Computed values

We ran r2SCAN on Ca6 Mg2 N1 (space group No. 225) and found that its bulk modulus is 29 GPa.
When Cu4 Se4 Ti1 (space group No. 121) is calculated with PBEsol, the bulk modulus is 76 GPa.
When Ba2 Cu3 O5 (space group No. 65) is calculated with PBEsol, the bulk modulus is 105 GPa.
We ran PBEsol on MgZn4S4Se (space group Imm2) and found that its bulk modulus is 71 GPa.
We ran SevenNet-0 (machine-learned potential) on C1 Mo2 N2 Nb1 (space group No. 38) and found that its bulk modulus is 316 GPa.
We ran MACE-MPA-0+D3(BJ) (machine-learned potential) on Be3 O5 Zn2 (space group No. 160) and found that its bulk modulus is 168 GPa.
We ran PBEsol on Sc3CdGa2 (space group P4/mmm) and found that its bulk modulus is 82 GPa.
We ran PET-OMAD-S (machine-learned potential) on Al5 As2 N2 Sb1 (space group No. 160) and found that its bulk modulus is 78 GPa.
We ran r2SCAN on L12 TiNi3 (space group No. 221) and found that its bulk modulus is 211 GPa.
We ran PBEsol on Mo1 Pd1 Ta4 (space group No. 123) and found that its bulk modulus is 227 GPa.
We ran PBEsol on Cl6 K2 Pb1 Sn1 (space group No. 146) and found that its bulk modulus is 21 GPa.
When Cs1 Na1 S1 (space group No. 166) is calculated with PBEsol, the bulk modulus is 14 GPa.